Computed values

transition-state theory on HSE06-D3(BJ)//r2SCAN+rVV10 with a ωB97M-V cluster correction run on β-Si3N4(0001) surface with 6.0 NH2/nm² and 6.0 NH/nm², reaction N-H* + VCl4 → N-VCl3* + HCl (first ligand exchange), 1.50 nm² cell (remark: r2SCAN+rVV10 missed its lab check on barriers; a lower path may exist) finished: log10[k(400 °C)/s⁻¹], starting from the adsorbed state = 6.1
r2SCAN on HSE06 geometries run on m-O2Zr, Pt dopant on a Zr site (Pt_{Zr}), charge +2, spin 1, about C1 symmetry, nucleus: O with 1 Pt at 1.96 Å and 2 Zr at 2.36 to 2.42 Å, with the most spin (remark: a lower, rearranged state exists; in a test radical the isotropic part was over 25% off the all-electron value) finished: ¹⁷O A_iso = -38.1 MHz, ¹⁷O dipolar hyperfine coupling T (A∥ = a_iso + 2T) = -45.1 MHz
r2SCAN+rVV10 run on organosilicate glass (SiCOH) with 25% of its bridges as Si-CH2-Si (Si32C16O48H32 model), reaction Si-C + CH3OH → Si-OCH3 + H-C of one molecule with one Si-C bond, at one 1.86 Å bond picked as typical, with the attacked Si bonded to 2 O and 2 C, and the leaving C to 2 H and 2 Si at angles of 108°, 110° and 118° to the bond (remark: the glass is a bond-switching model) finished: ΔZPE of the pre-reaction complex (vs. free molecule + bare glass) = 0.04 eV, ΔE_ZPE at the TS (vs. free gas + empty glass) = -0.08 eV, ZPE-corrected minus uncorrected reaction energy (both measured from the free gas and the empty glass) = 0.06 eV
PBEsol ΔSCF on r2SCAN+rVV10 geometries run on fluorinated monoclinic HfO2(001) surface with 7.6 bridging F atoms per nm², O atom (bonded to 2 H, and to Hf of the surface; donating an H bond to O) of intact adsorbed H2O, coverage 0.95 per nm² (remark: its lab check passed, but had no case like this; one of several forms of this termination; the surface is metastable, as it has a lower form) finished: O 1s core-level binding energy (CLBE, from the surface's pre-adsorption vacuum level, aligned to one measured peak) = 539.93 eV, O 1s binding energy shift relative to the substrate peak = 3.41 eV
RPBE on r2SCAN geometries run on RuSi (space group Pm-3m), K dopant on a Si site (K_{Si}), rich limits set by the pure elements or spontaneous vacancies, ignoring other compounds (remark: not checked against measurements; may not be converged with the cell's size) finished: dissolution energy of K from bulk K (Ru-rich) = 4.58 eV, dissolution energy of K from bulk K (Si-rich) = 5.05 eV
ωB97X-D3(BJ) run on the product complex of the gas-phase ligand exchange W((CH3)3CN)2(N(CH3)2)2 + Si2H6 → WH((CH3)3CN)2(N(CH3)2) + CH3N(CH3)SiH2SiH3, singlet finished: r_W–N (bond cleaved in the reaction) = 2.47 angstrom, Mayer bond order of the W–N bond broken in the reaction = 0.26, r_Si–H (bond cleaved in the reaction) = 3.05 angstrom, Mayer bond order of the Si–H bond broken in the reaction = 0.00, W–H separation for the bond created by the reaction = 1.75 angstrom, W-H Mayer bond order (bond formed by the reaction) = 0.92
r2SCAN+rVV10 run on 5-atom Re cluster on the bare TiC(100) surface, lowest flat-lying form finished: shortest intracluster Re–Re distance = 2.37 angstrom, d_min to surface C = 1.90 angstrom, cluster charge by Bader (QTAIM) partitioning = 0.41 e, cluster net spin magnetic moment from Hirshfeld analysis = 1.5 μB, energy to detach the cluster from the support with its shape held frozen (positive if bound) = 15.96 eV
HSE06 run on sinoite (N2OSi2), B–P complex (B_{Si}–P_{Si}), charge -1, spin 1/2, about C1 symmetry, nucleus: Si with 1 O at 1.63 Å and 3 N at 1.71 to 1.73 Å, 4.65 Å from the atom with the most spin (remark: this charge is never the stable one) finished: Voronoi spin population of the atom = 0.008 electrons, local s-channel spin population (PAW-sphere projection) = 0.001 electrons, p-projected spin magnetization within the atom's PAW sphere = 0.003 electrons, d-projected spin magnetization within the atom's PAW sphere = 0.001 electrons